Simulation summary

| formula | space group | method | Debye characteristic temperature from elastic data [K] |
|---|---|---|---|
| InAlS2 | Ima2 | DFT (PBEsol) | 282.7 |